Q: What does LDA on r2SCAN+rVV10 geometries give for a free-standing (100) slab of tetragonal (P42/nmc) ZrO2 with 8 cation layers (orientation given for a 3.6 × 3.6 × 5.2 Å bulk cell, each surface with 3 NH in place of 3 O per 37 Å²) (remark: not checked against measurements; it may have no barrier to the lower form; only metastable)?
A: The surface energy σ (mean of both faces, relative to the crystal and free NH3 and H2O at 0 K) is 2.84 J/m2 and the excess energy over the bulk monoclinic (P21/c) polymorph and free NH3 and H2O molecules at 0 K is 883.1 meV per cation.

Q: What does one-shot HSE06 on r2SCAN+rVV10 orbitals and geometries give for a free-standing (011) film of 8 cation layers cut from non-polar orthorhombic (Pbcn) Hf0.5Zr0.5O2 (indexed on a 4.9 × 5.7 × 5.2 Å cell, Hf and Zr in alternate planes, bare) (remark: not checked against measurements)?
A: The surface energy σ (mean of both faces) is 1.60 J/m2, the ΔE vs. bulk monoclinic (P21/c) is 559.7 meV per cation and the relative energy of the parent bulk polymorph, referenced to bulk monoclinic P21/c is 82.2 meV per cation.

Q: What does one-shot HSE06 on r2SCAN+rVV10 orbitals and geometries give for a free-standing (001) slab of tetragonal (P42/nmc) HfO2 with 6 cation layers (orientation given for a 3.6 × 3.6 × 5.2 Å bulk cell, each surface with 2 NH in place of 2 O per 25 Å²) (remark: not checked against measurements; it may have no barrier to the lower form; only metastable)?
A: The surface energy σ (mean of both faces, relative to the crystal and free NH3 and H2O at 0 K) is 2.67 J/m2, the excess energy over the bulk monoclinic (P21/c) polymorph and free NH3 and H2O molecules at 0 K is 862.2 meV per cation and the reaction energy ΔE per replacement of O with NH on the pristine film, consuming NH3 and releasing H2O (negative if favourable) is 1.063 eV.